Simulation summary

We ran hybrid DFT (HSE06) on V_O + S near the interface of a-SiO2 on a-InGaZnO4 (depth in a-InGaZnO4 = 3.3 Å, relative to interface 1) (remark: one site in one model; the glass itself may hold the carrier; the passivant doesn't stay bonded at the defect; includes a wider rearrangement of the stack; an unsure charge correction; this method missed its lab check) and found that its (+6/0) charge transition level above the VBM of amorphous InGaZnO4 is 2.49 eV.

We ran hybrid DFT (HSE06) on molybdenum substituting for aluminum near the interface of amorphous Al2O3 on amorphous InGaZnO4 (z = 0.6 Å into a-Al2O3 (z = 0 at interface 2), bonding neighbors: 4 O) (remark: one site in one model; includes a wider rearrangement of the stack; not converged with the cell's size; an unsure charge correction; this method missed its lab check) and found that its (+3/+2) charge transition level above the VBM of amorphous InGaZnO4 is 2.57 eV, its E_c − E(+3/+2), amorphous InGaZnO4 is 0.06 eV, its (+3/+2) charge transition level above the VBM of amorphous Al2O3 is 2.42 eV and its E_c − E(+3/+2), amorphous Al2O3 is 3.02 eV.